## intermetallic Mn$_2$Ni$_3$Au$_3$ (Pmmm, No. 47)
DFT-PBEsol results
ΔH$_f$: -0.04 eV per atom

## ZrTi$_4$SiN$_2$ (P-6m2, No. 187)
r2SCAN+SOC results
ΔH$_f$: -1.17 eV per atom

## MgTa2B6 (P6/mmm)
PET-OMat-S (machine-learned potential) results
ΔH$_f$: -0.52 eV per atom

## intermetallic Co$_5$PtPdNi$_3$ (Amm2, No. 38)
DFT-PBEsol results
ΔH$_f$: 0.01 eV per atom

## SnTe2 (P63mc)
r2SCAN+rVV10 results
ΔH$_f$: -0.15 eV per atom

## PtPdSb4 (Fd-3m)
PET-MAD-S 1.6 (machine-learned potential) results
ΔH$_f$: -0.15 eV per atom

## CdHg$_2$Zn$_2$Te$_5$ (cadmium mercury zinc telluride) (R3m, No. 160)
SevenNet-l3i5 (machine-learned potential) results
ΔH$_f$: -0.34 eV per atom

## HfCdAg$_2$SSe$_3$ (Amm2, No. 38)
DFT-r2SCAN results
ΔH$_f$: -0.70 eV per atom